DFT results

* aqueous half-reaction [RuO2F3(H2O)]⁻ + 2 H⁺ + 2 e⁻ ⇌ [RuF3(OH)2(H2O)]⁻: PBE0-D3(BJ)/SMD//B3LYP-D4 with 12 explicit outer waters (remark: the method's mean absolute error on like measurements is 0.19 V) standard potential E° vs. SHE 1.37 V
* aqueous half-reaction [MoO3Cl]⁻ + 2 H2O + H⁺ + e⁻ ⇌ [MoOCl(OH)3(H2O)]⁻: ωB97M-V/SMD//B3LYP-D4 with no outer waters (remark: this method missed its lab check; the method's mean absolute error on like measurements is 0.49 V) standard potential E° vs. SHE 0.05 V